Simulation summary

[GGA-PBEsol] Ca2OS [R-3m]: long-wavelength index of refraction (isotropic average) = 2.198, extraordinary minus ordinary refractive index = -0.036
[r²SCAN] AuAsO2 [P21/m]: long-wavelength index of refraction (isotropic average) = 2.498
[GGA-PBEsol] YSi2TaO8 [I-4]: long-wavelength index of refraction (isotropic average) = 2.138, extraordinary minus ordinary refractive index = -0.038
[GGA-PBEsol] ordered Sc0.25In0.25Al0.5N [P2/m]: long-wavelength index of refraction (isotropic average) = 2.762
[GGA-PBEsol] TiSn2C3 [P63mc]: long-wavelength index of refraction (isotropic average) = 3.420
[GGA-PBEsol] ordered Sn0.5Ge2Si0.5N4 [R3m]: long-wavelength index of refraction (isotropic average) = 2.620
[GGA-PBEsol] ordered Mg0.5Cd0.25Zn0.25S [P-4m2]: long-wavelength index of refraction (isotropic average) = 2.251, extraordinary minus ordinary refractive index = -0.022
[GGA-PBEsol] ordered Ge0.5Si0.5C [P-4m2], at a pressure of 2 GPa: long-wavelength index of refraction (isotropic average) = 2.745
[GGA-PBEsol] RbLi2F3 [I4/mmm]: long-wavelength index of refraction (isotropic average) = 1.481, extraordinary minus ordinary refractive index = 0.001
[GGA-PBEsol] KLiS [P-6m2]: long-wavelength index of refraction (isotropic average) = 1.908, extraordinary minus ordinary refractive index = 0.026
[GGA-PBEsol] silver metaborate [I-42d]: long-wavelength index of refraction (isotropic average) = 2.198
[r²SCAN] Cs2RbRhF6 [R-3], shear strain of +1.5% between the [11-20] and [0001] directions: long-wavelength index of refraction (isotropic average) = 1.552
[GGA-PBEsol] KTaN2 [I-42d]: long-wavelength index of refraction (isotropic average) = 2.374, extraordinary minus ordinary refractive index = 0.071
[GGA-PBEsol] CuCNTe [R3m]: long-wavelength index of refraction (isotropic average) = 2.338
[GGA-PBEsol] ordered AlP0.25As0.75 [I-42m]: long-wavelength index of refraction (isotropic average) = 3.037
[GGA-PBEsol] ordered HgIn0.5Al0.5I2 [P1]: long-wavelength index of refraction (isotropic average) = 2.598
[GGA-PBEsol] ordered In0.4Ga0.2Al0.4P [I-4m2]: long-wavelength index of refraction (isotropic average) = 3.143
[GGA-PBEsol] ScInO3 [R-3]: long-wavelength index of refraction (isotropic average) = 2.184
[GGA-PBEsol] BaCaBiBr [R-3m]: long-wavelength index of refraction (isotropic average) = 2.520
[GGA-PBEsol] ordered Mg0.8Cd0.2O [I4/m]: long-wavelength index of refraction (isotropic average) = 1.938, extraordinary minus ordinary refractive index = 0.046
[GGA-PBEsol] Al2B4N5Sb [R3]: long-wavelength index of refraction (isotropic average) = 2.578, extraordinary minus ordinary refractive index = 0.053
[GGA-PBEsol] CsCu3Se2 [P-3m1]: long-wavelength index of refraction (isotropic average) = 2.396
[GGA-PBEsol] zinc metagermanate ilmenite, +3% equibiaxial strain in (11-20): long-wavelength index of refraction (isotropic average) = 2.106
[GGA-PBEsol] MgLuNS [P4/mmm] (remark: doubtful): long-wavelength index of refraction (isotropic average) = 2.996
[GGA-PBEsol] calcium pyrovanadate [C2/m]: long-wavelength index of refraction (isotropic average) = 1.944
[GGA-PBEsol] MgBe2Se3 [Cc]: long-wavelength index of refraction (isotropic average) = 2.396
[GGA-PBEsol] YSc2In2N5 [R-3m]: long-wavelength index of refraction (isotropic average) = 3.042
[GGA-PBEsol] ordered Al2CS0.5Se0.5 [I-4]: long-wavelength index of refraction (isotropic average) = 2.662
[GGA-PBEsol] Sr2SF2 [P-3m1]: long-wavelength index of refraction (isotropic average) = 1.815, extraordinary minus ordinary refractive index = -0.078
[GGA-PBEsol] K4SeTe [R-3m]: long-wavelength index of refraction (isotropic average) = 1.863
[GGA-PBEsol] SrZrO2S [P4mm]: long-wavelength index of refraction (isotropic average) = 2.225, extraordinary minus ordinary refractive index = 0.140
[GGA-PBEsol] SrCu2SiS4 [I-42m]: long-wavelength index of refraction (isotropic average) = 2.725